First-principles data

Within ωB97M-V/SMD//B3LYP-D4, the aqueous cleavage of the Si-N bond of Si(NH2)2-NH in the ring Si(NH2)2NH(SiH2NH) (a cluster model of silicon nitride) by water (associative pathway in pure water, 3 extra explicit H2O) (remark: this method missed its lab check) is found to have a relative Gibbs energy of the pre-reactive complex (25 °C, separated reactants as zero) of 17.8 kJ mol⁻¹, a free energy of TS1 (Si–O formation with H transfer) relative to the isolated reactants at 25 °C of 73.5 kJ mol⁻¹, a ΔG for forming the first intermediate, an adduct, from the separate reactants at 25 °C of -19.4 kJ mol⁻¹, a ΔG of TS2 vs. separated reactants (H transfer, 25 °C) of -6.2 kJ mol⁻¹, a G(INT2, adduct) − G(separated reactants) at 25 °C of -16.3 kJ mol⁻¹ and a ΔG of the product complex vs. separated reactants (25 °C) of -104.0 kJ mol⁻¹.
the Si(NH2)3-NHSiF3 + H2O reaction in aqueous solution (Si–N cleavage, silicon nitride cluster model) (associative pathway in pure water, 3 extra explicit H2O) was studied in ωB97M-V/SMD//B3LYP-D4 (remark: this method missed its lab check), where its relative Gibbs energy of the pre-reactive complex (25 °C, separated reactants as zero) equals 15.2 kJ mol⁻¹, its relative Gibbs energy of TS1 (Si-O formation, 25 °C, separated reactants taken as zero) equals 82.4 kJ mol⁻¹, its ΔG for forming the first intermediate, an adduct, from the separate reactants at 25 °C equals 76.9 kJ mol⁻¹, its G(INT2, adduct) − G(separated reactants) at 25 °C equals 4.1 kJ mol⁻¹, its Gibbs free energy of TS3 (Si-N bond cleavage) relative to the separated reactants at 25 °C equals 74.5 kJ mol⁻¹ and its ΔG of the product complex vs. separated reactants (25 °C) equals -43.6 kJ mol⁻¹.
the aqueous cleavage of the Si-N bond of SiF3-NHSiH3 (a cluster model of silicon nitride) by H3PO4 with H3O⁺ (3 further explicit waters, etchant at 1 mol/L, its parts already together, associative path) was studied in PBE0-D3(BJ)/SMD//B3LYP-D4 (remark: this method missed its lab check), where its relative Gibbs energy of the pre-reactive complex (25 °C, separated reactants as zero) equals 29.9 kJ mol⁻¹, its ΔG for forming the first intermediate, an adduct, from the separate reactants at 25 °C equals 16.7 kJ mol⁻¹, its ΔG of TS2 vs. separated reactants (H transfer, 25 °C) equals 26.7 kJ mol⁻¹, its G(INT2, adduct) − G(separated reactants) at 25 °C equals -13.9 kJ mol⁻¹, its Gibbs free energy change from the separate reactants to transition state 3 (forming the Si–O bond and transferring H) at 25 °C equals 0.7 kJ mol⁻¹ and its Gibbs energy of the third reaction intermediate (adduct) minus the summed Gibbs energies of the individual reactants at 25 °C equals -33.2 kJ mol⁻¹.
the aqueous cleavage of the Si-O bond of SiH(SiH3)2-OH (a cluster model of silicon) by F⁻ (3 added explicit waters, c(etchant) = 1 mol/L, along the associative path) was studied in PBE0-D3(BJ)/SMD//B3LYP-D4 (remark: this method missed its lab check), where its relative Gibbs energy of the pre-reactive complex (25 °C, separated reactants as zero) equals 18.2 kJ mol⁻¹, its relative Gibbs energy of TS1 (Si-F formation, 25 °C, separated reactants taken as zero) equals 49.7 kJ mol⁻¹, its free energy ΔG of the reaction intermediate referenced to infinitely separated reactants (adduct, 25 °C) equals 38.8 kJ mol⁻¹, its free energy of the second transition state (Si–O bond breaking and 2 hydrogen transfers) with respect to the isolated reactants at 25 °C equals 84.2 kJ mol⁻¹ and its ΔG of the product complex vs. separated reactants (25 °C) equals 39.5 kJ mol⁻¹.
aq. H2O2 oxidation of Ge(SiH3)2F-SiH3 (Ge-Si bond, SiGe cluster model) (3 additional explicit water molecules, 1 M etchant, stepwise oxidation) was studied in r2SCAN-D4/SMD//B3LYP-D4 (remark: this method missed its lab check), where its relative Gibbs energy of the pre-reactive complex (25 °C, separated reactants as zero) equals 24.0 kJ mol⁻¹, its free energy of TS1 with respect to the isolated reactants at 25 °C (Si–O formation with 2 H transfers) equals 67.8 kJ mol⁻¹, its Gibbs energy change on forming the intermediate (bond not yet broken) from the isolated reactants at 25 °C equals 65.8 kJ mol⁻¹, its Gibbs energy of the second transition state relative to the separated reactants (Ge-O forms, Ge-Si breaks, O-O breaks and 2 H transfers, 25 °C) equals 74.0 kJ/mol and its ΔG of the product complex vs. separated reactants (25 °C) equals -411.3 kJ mol⁻¹.
Within ωB97M-V/C-PCM//B3LYP-D4, As-doped oxide etching by H3PO4(aq) (cluster SiF3-OAs(OH)2, Si-O bond broken) (3 added explicit waters, c(etchant) = 1 mol/L, along the associative path) (remark: this method missed its lab check) is found to have a relative Gibbs energy of the pre-reactive complex (25 °C, separated reactants as zero) of 16.1 kJ mol⁻¹, a relative Gibbs energy of TS1 (Si-O formation, 25 °C, separated reactants taken as zero) of 24.6 kJ mol⁻¹, a ΔG for forming the first intermediate, an adduct, from the separate reactants at 25 °C of 16.7 kJ mol⁻¹, a ΔG‡(TS2) with respect to the separated reactants for Si–O bond formation at 25 °C of 37.0 kJ mol⁻¹, a G(INT2, adduct) − G(separated reactants) at 25 °C of 27.3 kJ mol⁻¹ and a Gibbs energy of the third reaction intermediate (adduct) minus the summed Gibbs energies of the individual reactants at 25 °C of 29.7 kJ mol⁻¹.
the Ge wet-etch step modeled by Ge-Ge cleavage of the Ge(OH)3-GeH3 cluster with F⁻(aq) (3 added explicit waters, c(etchant) = 1 mol/L, along the associative path) was studied in ωB97M-V/SMD//B3LYP-D4 (remark: this method missed its lab check), where its relative Gibbs energy of the pre-reactive complex (25 °C, separated reactants as zero) equals 27.7 kJ mol⁻¹, its ΔG for forming the first intermediate, an adduct, from the separate reactants at 25 °C equals 36.2 kJ mol⁻¹, its Gibbs free energy ΔG at 25 °C of the second transition state, in which the Ge–Ge bond breaks, referenced to infinitely separated reactants equals 124.4 kJ mol⁻¹, its G(INT2) − G(separated reactants) at 25 °C (bond broken, new group on the center) equals 117.7 kJ mol⁻¹, its Gibbs free energy of TS3 (H transfer) relative to the separated reactants at 25 °C equals 131.1 kJ mol⁻¹ and its ΔG of the product complex vs. separated reactants (25 °C) equals 13.2 kJ mol⁻¹.
cleavage by F⁻ in water of the Si–N bond of a corner SiH-NH unit in the silicon nitride cage cluster Si4(NH)6 with its remaining corners capped by H (3 added explicit waters, c(etchant) = 1 mol/L, along the associative path) was studied in ωB97M-V/SMD//B3LYP-D4 (remark: this method missed its lab check), where its relative Gibbs energy of the pre-reactive complex (25 °C, separated reactants as zero) equals 30.2 kJ mol⁻¹, its relative Gibbs energy of TS1 (Si-F formation, 25 °C, separated reactants taken as zero) equals 53.1 kJ mol⁻¹, its ΔG for forming the first intermediate, an adduct, from the separate reactants at 25 °C equals 32.6 kJ mol⁻¹, its ΔG of TS2 vs. separated reactants (H transfer, 25 °C) equals 48.5 kJ mol⁻¹, its G(INT2, adduct) − G(separated reactants) at 25 °C equals 36.1 kJ mol⁻¹ and its ΔG of the product complex vs. separated reactants (25 °C) equals -53.1 kJ mol⁻¹.
the aqueous Si-Si bond oxidation reaction Si(SiH3)2(OH)-SiH3 + H2SO5 (cluster model of silicon) (3 extra explicit H2O, preassociated etchant at 1 mol/L, multistep oxidation) was studied in r2SCAN-D4/SMD//B3LYP-D4 (remark: this method missed its lab check), where its relative Gibbs energy of the pre-reactive complex (25 °C, separated reactants as zero) equals 12.8 kJ mol⁻¹, its free energy of TS1 (Si–O formation with H transfer) relative to the isolated reactants at 25 °C equals 70.0 kJ mol⁻¹, its free energy ΔG of the reaction intermediate referenced to infinitely separated reactants (adduct, 25 °C) equals 65.9 kJ mol⁻¹, its free energy of the second transition state (Si–O bond forming, Si–Si and O–O bonds breaking, hydrogen transfer) with respect to the isolated reactants at 25 °C equals 69.4 kJ mol⁻¹ and its ΔG of the product complex vs. separated reactants (25 °C) equals -491.6 kJ mol⁻¹.
the aqueous cleavage of the Si-H bond of Si(SiH3)(CH3)(OH)-H (a cluster model of silicon with carbon) by HF2⁻ (3 added explicit waters, c(etchant) = 1 mol/L, along the associative path) was studied in ωB97M-V/C-PCM//B3LYP-D4 (remark: this method missed its lab check), where its relative Gibbs energy of the pre-reactive complex (25 °C, separated reactants as zero) equals 23.3 kJ mol⁻¹, its free energy of TS1 with respect to the isolated reactants at 25 °C (Si–F formation with 2 H transfers) equals 60.8 kJ mol⁻¹, its free energy ΔG of the reaction intermediate referenced to infinitely separated reactants (adduct, 25 °C) equals 39.1 kJ mol⁻¹, its relative Gibbs energy of TS2 (Si-H cleavage and H transfer, 25 °C, separated reactants = 0) equals 64.9 kJ mol⁻¹ and its ΔG of the product complex vs. separated reactants (25 °C) equals -70.1 kJ mol⁻¹.
Within r2SCAN-D4/SMD//B3LYP-D4, Si nitride Si-N bond cleavage by H3PO4 + H3O⁺ (Si(NH2)2F-NHSiH3 cluster, water as solvent) (associative route in 1 M pre-associated etchant with 3 extra explicit solvent waters) (remark: this method missed its lab check) is found to have a relative Gibbs energy of the pre-reactive complex (25 °C, separated reactants as zero) of -22.3 kJ mol⁻¹, a ΔG for forming the first intermediate, an adduct, from the separate reactants at 25 °C of -51.5 kJ mol⁻¹, a relative Gibbs energy of TS2 (3 H transfers, 25 °C, separated reactants = 0) of -56.5 kJ mol⁻¹, a G(INT2, adduct) − G(separated reactants) at 25 °C of -88.2 kJ mol⁻¹, a ΔG‡ for Si-O bond formation via TS3 measured from the separated reactants at 25 °C of -39.3 kJ mol⁻¹ and a Gibbs energy of the third reaction intermediate (adduct) minus the summed Gibbs energies of the individual reactants at 25 °C of -89.3 kJ mol⁻¹.
aq. HO2⁻ oxidation of GeH2(OH)-SiH3 (Ge-Si bond, cluster model for SiGe) (3 additional explicit water molecules, 1 M etchant, stepwise oxidation) was studied in PBE0-D3(BJ)/SMD//B3LYP-D4 (remark: this method missed its lab check), where its relative Gibbs energy of the pre-reactive complex (25 °C, separated reactants as zero) equals 6.6 kJ mol⁻¹, its free energy of TS1 (Si–O formation with H transfer) relative to the isolated reactants at 25 °C equals 25.8 kJ mol⁻¹, its Gibbs energy change on forming the intermediate (bond not yet broken) from the isolated reactants at 25 °C equals 10.7 kJ mol⁻¹, its Gibbs energy of the second transition state relative to the separated reactants (Ge-O forms, Ge-Si breaks and O-O breaks, 25 °C) equals 28.7 kJ/mol and its ΔG of the product complex vs. separated reactants (25 °C) equals -437.1 kJ mol⁻¹.
Within r2SCAN-D4/SMD//B3LYP-D4, Si-N bond breaking in silicon nitride (modeled by the cluster Si(NH2)2F-NHSiH3) by an aqueous HF/HOAc etchant (associative route in 1 M pre-associated etchant with 3 extra explicit solvent waters) (remark: this method missed its lab check) is found to have a relative Gibbs energy of the pre-reactive complex (25 °C, separated reactants as zero) of 1.3 kJ mol⁻¹, a ΔG for forming the first intermediate, an adduct, from the separate reactants at 25 °C of -56.0 kJ mol⁻¹, a G(INT2, adduct) − G(separated reactants) at 25 °C of -60.2 kJ mol⁻¹, a ΔG‡ for Si-O bond formation via TS3 measured from the separated reactants at 25 °C of -41.0 kJ mol⁻¹, a Gibbs energy of the third reaction intermediate (adduct) minus the summed Gibbs energies of the individual reactants at 25 °C of -83.9 kJ mol⁻¹ and a relative Gibbs energy of intermediate 4 (adduct, 25 °C, separated reactants taken as zero) of -88.3 kJ mol⁻¹.
the cleavage of the Si–O bond by HF in water for the Si(OSiH3)2Cl-OSiH3 cluster model of SiO2 (3 added explicit waters, c(etchant) = 1 mol/L, along the associative path) was studied in LC-ωPBE-D3(BJ)/SMD//B3LYP-D4 (remark: this method missed its lab check), where its relative Gibbs energy of the pre-reactive complex (25 °C, separated reactants as zero) equals 33.0 kJ mol⁻¹, its free energy of TS1 with respect to the isolated reactants at 25 °C (Si–F formation with 2 H transfers) equals 56.6 kJ mol⁻¹, its ΔG for forming the first intermediate, an adduct, from the separate reactants at 25 °C equals 37.3 kJ mol⁻¹, its ΔG of TS2 vs. separated reactants (H transfer, 25 °C) equals 46.8 kJ mol⁻¹, its Gibbs free energy of TS3 (Si-O bond cleavage) relative to the separated reactants at 25 °C equals 56.5 kJ mol⁻¹ and its ΔG of the product complex vs. separated reactants (25 °C) equals 40.9 kJ mol⁻¹.
the aqueous oxidation of the Si-Si bond of Si(GeH3)(SiH3)(OH)-SiH3 (a cluster model of SiGe) by HO2⁻ (3 additional explicit water molecules, 1 M etchant, stepwise oxidation) was studied in LC-ωPBE-D3(BJ)/SMD//B3LYP-D4 (remark: this method missed its lab check), where its relative Gibbs energy of the pre-reactive complex (25 °C, separated reactants as zero) equals -15.7 kJ mol⁻¹, its relative Gibbs energy of TS1 (Si-O formation, 25 °C, separated reactants taken as zero) equals 25.6 kJ mol⁻¹, its free energy ΔG of the reaction intermediate referenced to infinitely separated reactants (adduct, 25 °C) equals 12.1 kJ mol⁻¹, its free energy of the second transition state (Si–O bond forming, Si–Si and O–O bonds breaking, hydrogen transfer) with respect to the isolated reactants at 25 °C equals 38.5 kJ mol⁻¹ and its ΔG of the product complex vs. separated reactants (25 °C) equals -523.1 kJ mol⁻¹.
Ti–N bond cleavage in Ti(OH)3-NHTi(OH)3 (a cluster model of an oxidized titanium nitride surface) by H2PO4⁻ in aqueous solution (pathway with the entering group first bound to the metal, at 1 M etchant with 3 more explicit waters) was studied in ωB97M-V/C-PCM//B3LYP-D4 (remark: this method missed its lab check; includes the metal's uptake of water; the metal may hold too few waters; forms with a further bridge, which can be much lower, were left out), where its relative Gibbs energy of the pre-reactive complex (25 °C, separated reactants as zero) equals -9.7 kJ mol⁻¹, its relative Gibbs energy of TS1 (Ti-O formation, 25 °C, separated reactants taken as zero) equals -15.4 kJ mol⁻¹, its relative free energy of the pre-cleavage intermediate carrying a new non-aqua ligand on the metal (25 °C, sum of isolated reactants set to zero) equals -76.7 kJ mol⁻¹, its Gibbs free energy of TS2 (Ti–N bond cleavage) relative to the separated reactants at 25 °C equals -42.3 kJ mol⁻¹ and its ΔG of the product complex vs. separated reactants (25 °C) equals -95.3 kJ mol⁻¹.
HF2⁻ attack on SiH(GeH3)2–H (molecular model of SiGe) in water with rupture of the Si–H bond (3 added explicit waters, c(etchant) = 1 mol/L, along the associative path) was studied in ωB97M-V/C-PCM//B3LYP-D4 (remark: this method missed its lab check), where its relative Gibbs energy of the pre-reactive complex (25 °C, separated reactants as zero) equals 40.7 kJ mol⁻¹, its relative Gibbs energy of TS1 (Si-F formation, 25 °C, separated reactants taken as zero) equals 55.7 kJ mol⁻¹, its free energy ΔG of the reaction intermediate referenced to infinitely separated reactants (adduct, 25 °C) equals 51.2 kJ mol⁻¹, its relative Gibbs energy of TS2 (Si-H cleavage and H transfer, 25 °C, separated reactants = 0) equals 82.5 kJ mol⁻¹ and its ΔG of the product complex vs. separated reactants (25 °C) equals -47.4 kJ mol⁻¹.
the aqueous cleavage of the Sn-O bond of Sn(OH)3-OIn(OH)2(H2O) (a cluster model of an oxide of In, Ga, Zn or Sn, such as IGZO or ITO) by H3PO4 (pathway with the entering group first bound to the metal, at 1 M etchant with 3 more explicit waters) was studied in PBE0-D3(BJ)/SMD//B3LYP-D4 (remark: this method missed its lab check; includes the metal's uptake of water; the metal may hold too few waters; forms with a further bridge, which can be much lower, were left out), where its relative Gibbs energy of the pre-reactive complex (25 °C, separated reactants as zero) equals -102.1 kJ mol⁻¹, its relative Gibbs energy of TS1 (Sn-O formation, 25 °C, separated reactants taken as zero) equals -64.2 kJ mol⁻¹, its free energy of intermediate 1 (bond not yet cleaved, new ligand other than water bound to the metal) at 25 °C with respect to the separated reactants equals -112.5 kJ mol⁻¹, its ΔG‡(TS2) with respect to the separated reactants for Sn–O bond formation at 25 °C equals -98.0 kJ mol⁻¹, its Gibbs free energy of the second intermediate (bond intact, new non-water ligand on the metal) relative to the separated reactants at 25 °C equals -123.1 kJ mol⁻¹ and its Gibbs free energy of TS3 (Sn-O bond cleavage) relative to the separated reactants at 25 °C equals -58.7 kJ mol⁻¹.
the wet-etch step in which OH⁻(aq) breaks the Si-Si bond of Si(SiH3)(SnH3)(OH)-SiH3 (cluster model of SiGeSn) (3 added explicit waters, c(etchant) = 1 mol/L, along the associative path) was studied in ωB97M-V/SMD//B3LYP-D4 (remark: this method missed its lab check), where its relative Gibbs energy of the pre-reactive complex (25 °C, separated reactants as zero) equals -18.1 kJ mol⁻¹, its free energy of TS1 (Si–O formation with H transfer) relative to the isolated reactants at 25 °C equals 31.1 kJ mol⁻¹, its ΔG for forming the first intermediate, an adduct, from the separate reactants at 25 °C equals 22.6 kJ mol⁻¹, its G(INT2) − G(separated reactants) at 25 °C (bond broken, new group on the center) equals 2.2 kJ mol⁻¹, its Gibbs free energy of TS3 (H transfer) relative to the separated reactants at 25 °C equals 5.7 kJ mol⁻¹ and its ΔG of the product complex vs. separated reactants (25 °C) equals -97.2 kJ mol⁻¹.
the aqueous cleavage of the Si-O bond of Si(OH)2F-OSi(OH)3 (a cluster model of SiO2) by NH2OH (by its O) (3 further explicit waters, etchant at 1 mol/L, associative path) was studied in ωB97M-V/SMD//B3LYP-D4 (remark: this method missed its lab check), where its relative Gibbs energy of the pre-reactive complex (25 °C, separated reactants as zero) equals 8.2 kJ mol⁻¹, its relative Gibbs energy of TS1 (Si-O formation, 25 °C, separated reactants taken as zero) equals 26.4 kJ mol⁻¹, its ΔG for forming the first intermediate, an adduct, from the separate reactants at 25 °C equals 5.8 kJ mol⁻¹, its G(INT2, adduct) − G(separated reactants) at 25 °C equals 66.6 kJ mol⁻¹, its Gibbs free energy of TS3 (Si-O bond cleavage) relative to the separated reactants at 25 °C equals 70.3 kJ mol⁻¹ and its ΔG of the product complex vs. separated reactants (25 °C) equals 36.3 kJ mol⁻¹.
Within DLPNO-CCSD(T)/CBS//B3LYP-D4 plus ωB97M-V/SMD solvation, the aqueous cleavage of the Si-O bond of Si(NH2)2(OH)-OSiH3 (a cluster model of silicon oxynitride) by water (3 further explicit waters, in pure water, associative path) (remark: this method missed its lab check) is found to have a relative Gibbs energy of the pre-reactive complex (25 °C, separated reactants as zero) of 16.1 kJ mol⁻¹, a free energy of TS1 with respect to the isolated reactants at 25 °C (Si–O formation with 2 H transfers) of 70.8 kJ mol⁻¹, a ΔG for forming the first intermediate, an adduct, from the separate reactants at 25 °C of -8.6 kJ mol⁻¹, a ΔG of TS2 vs. separated reactants (H transfer, 25 °C) of 18.2 kJ mol⁻¹, a G(INT2, adduct) − G(separated reactants) at 25 °C of 12.4 kJ mol⁻¹ and a Gibbs free energy change from the separate reactants to transition state 3 (forming the Si–O bond and transferring H) at 25 °C of 60.3 kJ mol⁻¹.
aq. HO2⁻ oxidation of SiH(GeH3)(OH)-GeH3 (Si-Ge bond, cluster model for SiGe) (3 additional explicit water molecules, 1 M etchant, stepwise oxidation) was studied in LC-ωPBE-D3(BJ)/SMD//B3LYP-D4 (remark: this method missed its lab check), where its relative Gibbs energy of the pre-reactive complex (25 °C, separated reactants as zero) equals -13.7 kJ mol⁻¹, its relative Gibbs energy of TS1 (Si-O formation, 25 °C, separated reactants taken as zero) equals 25.0 kJ mol⁻¹, its free energy ΔG of the reaction intermediate referenced to infinitely separated reactants (adduct, 25 °C) equals 11.4 kJ mol⁻¹, its G(TS2) − G(separated reactants) at 25 °C (TS2: Ge–O formation, Si–Ge and O–O cleavage, H transfer) equals 40.6 kJ mol⁻¹ and its ΔG of the product complex vs. separated reactants (25 °C) equals -456.3 kJ mol⁻¹.
the HF-assisted hydrolysis of the Si–Si bond in the silicon cluster model Si(SiH3)(OH)2-SiH3 in aqueous solution (with 3 extra water molecules treated explicitly, 1 mol L⁻¹ etchant, direct pathway involving no adduct) was studied in ωB97M-V/C-PCM//B3LYP-D4 (remark: this method missed its lab check), where its relative Gibbs energy of the pre-reactive complex (25 °C, separated reactants as zero) equals 30.7 kJ mol⁻¹, its ΔG‡ relative to separated reactants at 25 °C (TS1: Si–O forming, Si–Si breaking, H transfer) equals 107.0 kJ mol⁻¹, its Gibbs free energy change from the separated reactants to the bond-cleaved intermediate bearing a new group on the central atom at 25 °C equals 110.1 kJ mol⁻¹, its relative Gibbs energy of TS2 (2 H transfers, 25 °C, separated reactants = 0) equals 112.5 kJ mol⁻¹ and its ΔG of the product complex vs. separated reactants (25 °C) equals -87.6 kJ mol⁻¹.
Within ωB97M-V/SMD//B3LYP-D4, the aqueous cleavage of the Si-O bond of Si(OH)2-O in the ring Si(OH)2O(SiH2O)2 (a cluster model of strained SiO2) by water (associative pathway in pure water, 3 extra explicit H2O) (remark: this method missed its lab check) is found to have a relative Gibbs energy of the pre-reactive complex (25 °C, separated reactants as zero) of 14.1 kJ mol⁻¹, a relative Gibbs energy of TS1 (Si-O formation, 25 °C, separated reactants taken as zero) of 47.1 kJ mol⁻¹, a ΔG for forming the first intermediate, an adduct, from the separate reactants at 25 °C of 45.3 kJ mol⁻¹, a G(INT2, adduct) − G(separated reactants) at 25 °C of 82.4 kJ mol⁻¹ and a ΔG of the product complex vs. separated reactants (25 °C) of 8.8 kJ mol⁻¹.